Computed values

AgLi2NaI4 (I-4) by HSE06 → volume per atom 36.3 Å3/atom